Calculated properties

Formula  Space group  Theory  Remark  Formation energy [eV per atom]
Ca2Ir4Si3Zn  P-4m2, No. 115  AM05  -  -0.78
Ti3SiO  Pm-3m  HSE06 hybrid DFT  doubtful: it includes the strain energy of another functional's geometry  -1.23
TiMoReS6  Cm  r²SCAN+rVV10  -  -1.07
Ag14CoNi  Cmmm, No. 65  r2SCAN meta-GGA  doubtful: it includes the strain energy of another functional's geometry  0.13
GaLaZn  P6_3mc, No. 186  HSE06 hybrid DFT  doubtful: it includes the strain energy of another functional's geometry  -0.63
Se7TeV2Zr2  Pm, No. 6  PET-OMat-S (machine-learned potential)  doubtful: it includes the strain energy of another functional's geometry  -0.92
Mo3S5TaTe3  P3m1, No. 156  r²SCAN+D3(BJ)  -  -0.78
BeMgS4Zn2  I-42m, No. 121  DFT (PBEsol)  -  -1.02
AlIrU  P-62m, No. 189  HSE06 hybrid DFT  doubtful: it includes the strain energy of another functional's geometry  -1.02
C4NbSi2W  P3m1, No. 156  PET-OMAD-S (machine-learned potential)  -  0.13
C6Cs2N6NaRu  Fm-3m, No. 225  DFT (PBEsol)  -  -0.08
Pt4Ni3PdAu4In4  I4mm  PET-OMat-S (machine-learned potential)  -  -0.15